MeCHO adsorbed on bare α-MoO3(010), coverage 0.77 per nm², intact by r2SCAN+rVV10 (remark: at best metastable, as a reacted form is lower in r2SCAN+rVV10) -> shortest nonbonded distance from O of the adsorbed species to Mo of the substrate surface 3.20 angstrom, largest change in C-C bond length on adsorption -0.009 angstrom, largest change in d(C–O) from the free to the adsorbed molecule 0.007 angstrom, largest change in d(C–H) from the free to the adsorbed molecule -0.005 angstrom
gas-phase reaction Nb(OEt)5 + SiH4 → NbH(OEt)4 + SiH3(OEt) by PBE0-D3(BJ) (remark: not checked against measurements; the saddle lies below the separated products; a lower saddle may have been missed) -> enthalpy of activation at 298 K (one step, relative to separated reactants) 18.8 kJ mol⁻¹, entropy change from separated reactants to the transition state of one step (298 K, 1 bar) -168 J/(mol K)
Nb at the Mo/TiN coincidence phase boundary, (110) plane of Mo against the Ti-terminated (111) plane of TiN, one solute atom per 0.98 nm², matched at 14:13 surface cells, rotated by 0.8°, TiN strained by 0.2% and -2.7% by RPBE (remark: the same calculation in r2SCAN missed its lab check; an idealized interface, with no sites tried inside the TiN) -> Rice-Wang change in work of separation per solute atom, solute on the TiN fracture surface (negative if embrittling) 1.69 eV
interstitial oxygen near the interface between amorphous Al2O3 and the underlying amorphous InGaZnO4, 1.5 Å into the amorphous InGaZnO4 from interface 1, bonded to 1 O at charge +2, bonded to 1 Al + 1 Ga at charge -2 by DFT (r2SCAN) (remark: one site in one model; shallow levels aren't counted; includes a wider rearrangement of the stack; the defect moves or rebonds away from this site; its depth differs with its charge) -> most stable defect charge state with the Fermi energy at the amorphous InGaZnO4 valence-band edge 2 e, charge state of lowest formation energy at the conduction band minimum of amorphous InGaZnO4 -2 e
RuAl(110) slab, initially bare, with H surface coverage of 23.9 atoms per square nanometre, reaction H(g) → H(surface), 1.00 nm² cell by RPBE//r2SCAN+rVV10 (remark: r2SCAN+rVV10 missed its lab check; r2SCAN+rVV10's magnetism here may be an artefact) -> ΔEr averaged over coverage from 0 to this value -2.57 eV
H3PO4-mediated Si–O bond hydrolysis in Si(OH)F2–OSiH3 (SiO2 cluster model) in water, 3 further explicit waters, etchant at 1 mol/L, associative path by r2SCAN-D4/SMD//B3LYP-D4 (remark: this method missed its lab check) -> Gibbs free energy of the reactant complex relative to the separated reactants at 25 °C 7.9 kJ mol⁻¹, Gibbs free energy of the first transition state (Si-O bond formation) relative to the separated reactants at 25 °C 36.5 kJ mol⁻¹, ΔG(INT1, adduct) at 25 °C relative to separated reactants 30.2 kJ mol⁻¹, Gibbs free energy of the second transition state (H transfer) relative to the separated reactants at 25 °C 28.0 kJ mol⁻¹, relative Gibbs energy of the adduct INT2 (25 °C, separated reactants as zero) 28.9 kJ mol⁻¹, relative free energy ΔG of the adduct INT3 at 25 °C with the separated reactants as reference 33.5 kJ mol⁻¹
gas-phase reaction [WBr5]2 → 2 WBr5 by a collision-limit estimate on r2SCAN-D4//PBE0-D3(BJ) (remark: not checked against measurements; a ground state's spin is unsure; spin-orbit coupling is treated only roughly; at the collision or kT/h limit) -> common logarithm of an upper bound on the high-pressure-limit rate constant in s⁻¹ at 200 °C 13.0, common logarithm of an upper bound on the high-pressure-limit rate constant in s⁻¹ at 300 °C 13.1
Ga-substituted wurtzite Al0.75Sc0.25N (25% cation-site substitution), stress-free, one quasi-random Al24Sc12Ga12N48 cell by r2SCAN+rVV10 (remark: this method missed its lab check) -> electromechanical coupling coefficient k_t² 11.7 %
InGaZnO4 in the amorphous state, O atom (bonded to 1 In, 1 Ga and 1 Zn at 1.84 to 2.07 Å), defect-free, quenched sample 2 by DFT (r2SCAN) (remark: such values missed their lab check; a learned potential made the glass) -> ¹⁷O NMR quadrupolar coupling parameter C_Q 4.36 MHz, quadrupole asymmetry parameter η 0.25
isolated W adatom on Ru(0001) under 3% biaxial compressive strain by transition-state theory on RPBE with r2SCAN+rVV10's prefactor (remark: not checked against measurements) -> surface-diffusion hop rate per path, lowest-barrier direction, 25 °C 230 s⁻¹, surface-diffusion hop rate per path, lowest-barrier direction, 100 °C 24000 s⁻¹, surface-diffusion hop rate per path, lowest-barrier direction, 250 °C 4.7e+06 s⁻¹, surface-diffusion hop rate per path, lowest-barrier direction, 400 °C 8.9e+07 s⁻¹
a free-standing (-101) film of 8 cation layers cut from monoclinic (P21/c) Hf0.5Zr0.5O2, Hf and Zr in alternate planes, with 3 × (O replaced by NH) on each face per 35 Å² cell by one-shot HSE06 on r2SCAN+rVV10 orbitals and geometries (remark: not checked against measurements; sensitive to the arrangement of H; the k-mesh can miss a band edge) -> ionisation potential averaged over the two faces 5.41 eV, Eea averaged over the two sides 0.68 eV, calculated band gap (counting any surface states) 4.73 eV
reaction ZrH2F2(g) + e⁻ → ZrHF2(g) + H⁻(g) by ωB97M-V//ωB97X-D3(BJ) (remark: not checked against measurements) -> thermochemical threshold at 0 K 2.39 eV
gas-phase reaction [LuEt3]2 → 2 LuEt3 by ωB97M-V//PBE0-D3(BJ) (remark: not checked against measurements) -> reaction enthalpy for dissociation at 298 K 225.5 kJ mol⁻¹, reaction Gibbs free energy at 298 K and 1 bar 170 kJ mol⁻¹, reaction Gibbs free energy at 500 K and 1 bar 130 kJ mol⁻¹, reaction Gibbs free energy at 700 K and 1 bar 90 kJ mol⁻¹
bare Si(100) p(2×2) surface with tilted dimers, Cl atom (in Cl4Ta; bonded to Ta; one of 3 alike) of reacted TaCl5 (split into Cl4Ta (on Si) and Cl (on Si)), coverage 0.85 per nm² by r2SCAN on r2SCAN+rVV10 geometries (remark: other products may be lower; less sure, as electrons probably drifted into a level that the hole pulls down) -> Q_Bader of Cl (final state, incl. core-hole charge) 0.03 e, extra electrons in the adsorbate's Bader volumes with the core hole relative to the ground state (overestimate of charge transfer) 0.40
a-InGaO (In:Ga = 3:1), Ga atom (neighbours O at 1.80, 1.84 and 1.85 Å; H at 1.62 Å; nearest metal Ga at 3.15 Å; 1.62 Å from the defect) at an O vacancy holding two H (charge 0; as two H on metals; the missing O was bonded to 2 In and 2 Ga; nearest metals Ga at 2.1 Å, In at 2.1 Å, Ga at 2.2 Å, In at 2.5 Å and Ga at 3.3 Å) by r2SCAN ΔSCF (remark: not checked against measurements; a learned potential made the glass) -> Ga 2p binding energy relative to the average for gallium in the defect-free film -0.26 eV
Y-substituted wurtzite Al0.67Sc0.33N (16.7% cation-site substitution), (0001) film at +1% biaxial strain, one quasi-random Al24Sc16Y8N48 cell by DFT (LDA) (remark: the same calculation in r2SCAN+rVV10 missed its lab check) -> optical dielectric constant normal to the c-axis 5.94, εzz^∞ (z ∥ c) 6.27